Calculated properties

formula & system & functional & remark & result \\
\hline
unsupported (111) nanosheet comprising 5 cationic layers of orthorhombic Pca21-ZrO$_2$ & polar axis along c, 4 O replaced by NH on each surface per 46 Å² cell & r2SCAN+rVV10 & not checked against measurements; sensitive to the arrangement of H & vacuum-level shift on going from the negatively to the positively polarised face -1.27 eV; ionisation potential shift relative to the clean slab (measured from the bulk valence band maximum, averaged over the two faces) -1.96 eV \\
unsupported (011) nanosheet comprising 8 cationic layers of orthorhombic Pca21-Hf$_{0.5}$Zr$_{0.5}$O$_2$ & polar axis c, Hf and Zr in alternate planes, at -3% biaxial strain, with 1 × (OH⁻ added on the positive face and H⁺ added on the negative face) per 35 Å² cell & r2SCAN+rVV10 & not checked against measurements; sensitive to the arrangement of H & vacuum-level shift on going from the negatively to the positively polarised face 0.90 eV \\
unsupported (111) nanosheet comprising 3 cationic layers of orthorhombic Pca21-HfO$_2$ & polar c axis, coverage of 4 H$_2$O per 45 Å² on each face & PBEsol on r2SCAN+rVV10 geometries & not checked against measurements; some molecules are loosely bound and turn easily; sensitive to the arrangement of H & vacuum-level shift on going from the negatively to the positively polarised face -2.32 eV \\